DFT results

tetragonal ZrTiNi$_{2}$Si$_{2}$ (P$\bar{4}$m2) | N12 | C13 109.1 GPa | C33 284.8 GPa | C44 84.22 GPa | Poisson's ratio ν$_{H}$ in the Hill approximation 0.278 | longitudinal sound velocity v$_{l}$ (polycrystalline) 6.984 km s⁻¹ | transverse wave speed c$_{T}$ in a polycrystalline solid 3.871 km s⁻¹
tetragonal Ta$_{2}$Mn (I4/mmm) | r²SCAN | C13 158.1 GPa | C33 378.0 GPa | C44 103.5 GPa | Poisson's ratio ν$_{H}$ in the Hill approximation 0.296 | longitudinal sound velocity v$_{l}$ (polycrystalline) 5.080 km s⁻¹ | transverse wave speed c$_{T}$ in a polycrystalline solid 2.737 km s⁻¹
rhombohedral tantalum(IV) selenide (R3m), under 6 GPa | BEEF-vdW | C13 30.27 GPa | C33 112.3 GPa | C44 24.90 GPa | Poisson's ratio ν$_{H}$ in the Hill approximation 0.275
trigonal GeSeO (P3$_{1}$) | r²SCAN | C13 25.99 GPa | C33 78.96 GPa | C44 28.71 GPa | Poisson's ratio ν$_{H}$ in the Hill approximation 0.262 | longitudinal sound velocity v$_{l}$ (polycrystalline) 3.806 km s⁻¹ | transverse wave speed c$_{T}$ in a polycrystalline solid 2.162 km s⁻¹
tetragonal Ca$_{4}$SbS$_{2}$Cl (I4/mmm) | GGA-PBEsol | C13 17.64 GPa | C33 97.25 GPa | C44 23.44 GPa | Poisson's ratio ν$_{H}$ in the Hill approximation 0.233 | longitudinal sound velocity v$_{l}$ (polycrystalline) 5.295 km s⁻¹ | transverse wave speed c$_{T}$ in a polycrystalline solid 3.126 km s⁻¹
tetragonal AgLiCdSiSe$_{4}$ (I$\bar{4}$) | GGA-PBEsol | C13 37.15 GPa | C33 55.63 GPa | C44 17.51 GPa | Poisson's ratio ν$_{H}$ in the Hill approximation 0.350 | longitudinal sound velocity v$_{l}$ (polycrystalline) 3.668 km s⁻¹ | transverse wave speed c$_{T}$ in a polycrystalline solid 1.763 km s⁻¹
tetragonal CrFe$_{5}$Ga$_{2}$ (I4/mmm) | GGA-PBEsol | C13 190.1 GPa | C33 289.7 GPa | C44 136.7 GPa | largest single-site spin moment (m$_{max}$) 2.314 Bohr magnetons | Poisson's ratio ν$_{H}$ in the Hill approximation 0.315 | longitudinal sound velocity v$_{l}$ (polycrystalline) 6.290 km s⁻¹
Fe3GaC2 (P63/mmc) | GGA-PBEsol | C13 153.9 GPa | C33 307.6 GPa | C44 80.35 GPa | largest single-site spin moment (m$_{max}$) 1.420 Bohr magnetons | Poisson's ratio ν$_{H}$ in the Hill approximation 0.334 | longitudinal sound velocity v$_{l}$ (polycrystalline) 6.542 km s⁻¹
rhombohedral Pb$_{2}$CdSnS$_{4}$ (R$\bar{3}$m) | r²SCAN | C13 47.94 GPa | C33 93.60 GPa | C44 33.56 GPa | Poisson's ratio ν$_{H}$ in the Hill approximation 0.315 | longitudinal sound velocity v$_{l}$ (polycrystalline) 3.880 km s⁻¹ | transverse wave speed c$_{T}$ in a polycrystalline solid 2.015 km s⁻¹
rhombohedral Ga$_{4}$AlInN$_{6}$ (R3) | r²SCAN | C13 96.59 GPa | C33 359.7 GPa | C44 89.65 GPa | Poisson's ratio ν$_{H}$ in the Hill approximation 0.267 | Vickers hardness (empirical model) 15.63 GPa | longitudinal sound velocity v$_{l}$ (polycrystalline) 7.439 km s⁻¹
Ca2PbBr6 (P-31m) | r2SCAN+D3(BJ) | C13 8.52 GPa | C33 17.98 GPa | C44 5.22 GPa | Poisson's ratio ν$_{H}$ in the Hill approximation 0.281
HfIr (P4/mmm), on the lattice of NbIr | GGA-PBEsol | C13 276.1 GPa | C33 415.9 GPa | C44 71.03 GPa | Poisson's ratio ν$_{H}$ in the Hill approximation 0.401 | longitudinal sound velocity v$_{l}$ (polycrystalline) 4.490 km s⁻¹ | transverse wave speed c$_{T}$ in a polycrystalline solid 1.822 km s⁻¹
tetragonal Ta$_{2}$Pb (I4/mmm) | HSE06 | C13 106.8 GPa | C33 267.0 GPa | C44 94.18 GPa | Poisson's ratio ν$_{H}$ in the Hill approximation 0.279 | longitudinal sound velocity v$_{l}$ (polycrystalline) 4.170 km s⁻¹ | transverse wave speed c$_{T}$ in a polycrystalline solid 2.308 km s⁻¹
ScPbIO6 (P312) | r²SCAN | C13 57.14 GPa | C33 99.74 GPa | C44 38.40 GPa | Poisson's ratio ν$_{H}$ in the Hill approximation 0.321 | longitudinal sound velocity v$_{l}$ (polycrystalline) 4.970 km s⁻¹ | transverse wave speed c$_{T}$ in a polycrystalline solid 2.552 km s⁻¹
YCuTe2 (P-3m1) | r²SCAN | C13 37.21 GPa | C33 113.2 GPa | C44 19.80 GPa | Poisson's ratio ν$_{H}$ in the Hill approximation 0.348 | longitudinal sound velocity v$_{l}$ (polycrystalline) 3.568 km s⁻¹ | transverse wave speed c$_{T}$ in a polycrystalline solid 1.722 km s⁻¹
NiAs-type titanium monosulphide | HSE06 | C13 98.00 GPa | C33 359.6 GPa | C44 184.1 GPa | Poisson's ratio ν$_{H}$ in the Hill approximation 0.256 | longitudinal sound velocity v$_{l}$ (polycrystalline) 7.782 km s⁻¹ | transverse wave speed c$_{T}$ in a polycrystalline solid 4.455 km s⁻¹
Sr5PbS6 (P-31m) | r²SCAN | C13 26.76 GPa | C33 114.9 GPa | C44 32.06 GPa | Poisson's ratio ν$_{H}$ in the Hill approximation 0.254 | longitudinal sound velocity v$_{l}$ (polycrystalline) 4.714 km s⁻¹ | transverse wave speed c$_{T}$ in a polycrystalline solid 2.707 km s⁻¹
Ba6NiMn (P-31c) | r²SCAN (remark: not the ground state) | C13 5.92 GPa | C33 19.60 GPa | C44 5.78 GPa | largest single-site spin moment (m$_{max}$) 4.380 Bohr magnetons | Poisson's ratio ν$_{H}$ in the Hill approximation 0.261 | longitudinal sound velocity v$_{l}$ (polycrystalline) 2.223 km s⁻¹
tetragonal HfPd (P4/nmm) | GGA-PBEsol | C13 119.6 GPa | C33 221.2 GPa | C44 77.63 GPa | Poisson's ratio ν$_{H}$ in the Hill approximation 0.333 | longitudinal sound velocity v$_{l}$ (polycrystalline) 4.081 km s⁻¹ | transverse wave speed c$_{T}$ in a polycrystalline solid 2.041 km s⁻¹
rhombohedral B$_{5}$PAs$_{3}$Sb (R3m) | GGA-PBEsol | C13 42.47 GPa | C33 331.8 GPa | C44 107.7 GPa | Poisson's ratio ν$_{H}$ in the Hill approximation 0.160 | Vickers hardness (empirical model) 17.98 GPa | longitudinal sound velocity v$_{l}$ (polycrystalline) 7.600 km s⁻¹
tetragonal MgSc$_{2}$Ru (P4/mmm) | HSE12s | C13 49.32 GPa | C33 72.97 GPa | C44 63.46 GPa | Poisson's ratio ν$_{H}$ in the Hill approximation 0.232 | longitudinal sound velocity v$_{l}$ (polycrystalline) 5.607 km s⁻¹ | transverse wave speed c$_{T}$ in a polycrystalline solid 3.314 km s⁻¹
tetragonal SnGeSi$_{4}$N$_{8}$ (I$\bar{4}$) | GFN1-xTB (tight binding) | C13 126.8 GPa | C33 217.4 GPa | C44 88.35 GPa | Poisson's ratio ν$_{H}$ in the Hill approximation 0.310 | Vickers hardness (empirical model) 10.72 GPa | longitudinal sound velocity v$_{l}$ (polycrystalline) 7.651 km s⁻¹
tetragonal Mg$_{2}$SnTe$_{4}$ (I$\bar{4}$2m) | r²SCAN | C13 20.51 GPa | C33 32.42 GPa | C44 17.77 GPa | Poisson's ratio ν$_{H}$ in the Hill approximation 0.291 | longitudinal sound velocity v$_{l}$ (polycrystalline) 2.857 km s⁻¹ | transverse wave speed c$_{T}$ in a polycrystalline solid 1.552 km s⁻¹
tetragonal CoNi$_{2}$In$_{3}$ (P4/mmm) | r²SCAN | C13 101.9 GPa | C33 179.1 GPa | C44 72.47 GPa | largest single-site spin moment (m$_{max}$) 1.307 Bohr magnetons | Poisson's ratio ν$_{H}$ in the Hill approximation 0.320 | longitudinal sound velocity v$_{l}$ (polycrystalline) 4.539 km s⁻¹